| formula | space group | case | theory | remark | result | experiment |
|---|---|---|---|---|---|---|
| alpha-Sr2VO4 | I4/mmm | neutral V vacancy, 35-atom cell, from the pure elements | DFT-PBEsol | - | formation energy 5.1 eV | - |
| MnZn | Pm-3m, No. 221 | (110) face, thickness t = 8.3 Å | DFT-PBE | doubtful: it includes the strain energy of another functional's geometry | surface formation energy 1.5 J/m^2 | - |
| W2MoS6 | Cm | - | PBE+D3(BJ) | - | atomic volume 17 Å³/atom | - |
| LaLuO3 | Pnma | (100) surface, 11.8 Å film | DFT (LDA) | - | calculated minimum direct band gap 3.351 eV | bulk LaLuO3 (perovskite, Pnma): optical gap = 5.6 eV |
| moly disulfide (MoS2) | - | neutral Mo on the S site in a sheet, supercell size: 36 atoms | DFT-PBE | doubtful | electron affinity 4.5 eV | - |
| BaSrRh4Ge4 | C2/m, No. 12 | - | DFT-PBEsol | - | DOS within ~0.4 eV of EF 0.352 states/eV per atom | - |
| bismuth oxysulphide (Bi2O2S) | I4/mmm, No. 139 | (100) face, thickness t = 3.8 Å | SCAN | doubtful: it includes the strain energy of another functional's geometry | surface formation energy 0.4 J/m^2 | - |
| ferroelectric LiNbO3 | R3c | neutral Nb vacancy, 40-atom cell | DFT-PBE | - | mean radial shift ⟨Δr⟩ of the defect's first neighbours (negative if inward) 0.488 Å; maximum atomic displacement in the host lattice 0.644 Å | - |